DFT results

compound	space group	method	remark	result
F2H2InSc	No. 160	LDA	doubtful: it includes the strain energy of another functional's geometry	ΔHf -1.64 eV/atom
cubic CsPbBr3	Pm-3m	r2SCAN+D3(BJ)	-	calculated Eg 1.96 eV
FePd2Ni3	P4mm	GGA-PBEsol	-	volume 12.1 Å3/atom
AlGa2O6Sc	No. 146	MS2	doubtful: it includes the strain energy of another functional's geometry	ΔHf -2.72 eV/atom